compound & system & theory & remark & sphere-projected s population difference for the same atom (defective minus defect-free) \\
\hline
amorphous In-Ga-Zn oxide (In:Ga:Zn = 4:1:1) & In atom (with a share of the trapped electrons; neighbours O at 2.08, 2.10, 2.12 and 2.22 Å; nearest metal In at 2.99 Å; 1.99 Å from the defect) at an O vacancy with one H 2.5 Å away (charge -1; as H on metal; the missing O was bonded to 4 In; the metals nearest to the vacant site are In at 1.9 Å, In at 2.0 Å, In at 2.0 Å, In at 2.4 Å and In at 3.7 Å) & DFT (r2SCAN) & a learned potential made the glass; the structure isn't a minimum in HSE06; it may ionize in a larger cell; metals trap two of the electrons, and in HSE06 such forms are almost never as stable as charge +1; includes a lasting rearrangement of the glass & 0.06 \\
a-InGaZnO (In:Ga:Zn = 1:4:1) & Ga atom (with a share of the trapped electrons; neighbours O at 1.88, 1.94, 1.96 and 2.03 Å; nearest metal Ga at 2.57 Å; 4.29 Å from the defect) at interstitial H (charge -1; as a hydroxyl; nearest metals Ga at 2.4 Å, In at 2.4 Å, Ga at 2.5 Å, Zn at 2.6 Å and Ga at 2.7 Å) & DFT (r2SCAN) & a learned potential made the glass; metals trap two of the electrons, and in HSE06 such forms are almost never as stable as charge +1 & 0.05 \\
amorphous In2O3 (a-In2O3) & In atom (with a share of the trapped electrons; neighbours O at 2.09, 2.14, 2.14 and 2.28 Å; nearest metal In at 3.08 Å; 1.81 Å from the defect) at an O vacancy with one H 3.8 Å away (charge -1; as H on metal; the missing O was bonded to 3 In; the metals nearest to the vacant site are In at 1.8 Å, In at 1.9 Å, In at 2.2 Å, In at 3.5 Å and In at 3.5 Å) & DFT (r2SCAN) & a learned potential made the glass; it may ionize in a larger cell; metals trap two of the electrons, and in HSE06 such forms are almost never as stable as charge +1 & 0.05 \\
a-InGaZnO (In:Ga:Zn = 5:1:6) & In atom (with a share of the trapped electrons; neighbours O at 2.17, 2.19, 2.20, 2.27 and 2.38 Å; nearest metal Zn at 2.71 Å; 2.01 Å from the defect) at an O vacancy holding one H (charge -1; as H on metal; the missing O was bonded to 1 In, 1 Ga and 2 Zn; nearest metals Ga at 1.5 Å, Zn at 1.9 Å, In at 2.0 Å, Zn at 2.7 Å and Zn at 2.8 Å) & DFT (r2SCAN) & a learned potential made the glass; it may ionize in a larger cell; metals trap two of the electrons, and in HSE06 such forms are almost never as stable as charge +1 & 0.08 \\
a-InGaZnO (In:Ga:Zn = 2:1:3) & In atom (with a share of the trapped electrons; neighbours O at 2.17, 2.25, 2.26 and 2.42 Å; nearest metal Zn at 2.65 Å; 3.68 Å from the defect) at an O vacancy holding one H (charge -1; as H on metal; the missing O was bonded to 3 In and 1 Zn; nearest metals In at 2.0 Å, In at 2.1 Å, Zn at 2.4 Å, Zn at 3.2 Å and Zn at 3.2 Å) & DFT (r2SCAN) & a learned potential made the glass; it may ionize in a larger cell; metals trap two of the electrons, and in HSE06 such forms are almost never as stable as charge +1; includes a lasting rearrangement of the glass & 0.20 \\
amorphous indium zinc oxide with an atomic In:Zn ratio of 1:2 & Zn atom (with a share of the trapped electrons; neighbours O at 2.01, 2.04 and 2.04 Å; nearest metal Zn at 2.45 Å; 1.74 Å from the defect) at an O vacancy holding one H (charge -1; as H on metal; the missing O was bonded to 4 Zn; nearest metals Zn at 1.7 Å, Zn at 1.7 Å, Zn at 1.9 Å, Zn at 2.3 Å and Zn at 3.2 Å) & DFT (r2SCAN) & a learned potential made the glass; it may ionize in a larger cell; metals trap two of the electrons, and in HSE06 such forms are almost never as stable as charge +1 & 0.08 \\
a-InGaZnO (In:Ga:Zn = 1:2:1) & Ga atom (with a share of the trapped electrons; neighbours O at 1.88, 1.92 and 1.98 Å; nearest metal Ga at 2.47 Å; 1.63 Å from the defect) at an O vacancy (charge 0; the missing O was bonded to 1 In and 2 Ga; nearest metals Ga at 1.6 Å, Ga at 1.6 Å, In at 2.9 Å, Ga at 3.1 Å and Zn at 3.1 Å) & DFT (r2SCAN) & a learned potential made the glass & 0.11 \\
amorphous In-Ga-Zn oxide (In:Ga:Zn = 2:3:1) & In atom (with a share of the trapped electrons; neighbours O at 2.11, 2.12 and 2.12 Å; nearest metal In at 2.70 Å; 3.25 Å from the defect) at interstitial H (charge -1; as a hydroxyl; nearest metals Ga at 2.4 Å, Ga at 2.5 Å, In at 2.6 Å, Ga at 2.8 Å and In at 3.2 Å) & DFT (r2SCAN) & a learned potential made the glass; the structure isn't a minimum in HSE06; metals trap two of the electrons, and in HSE06 such forms are almost never as stable as charge +1 & 0.15 \\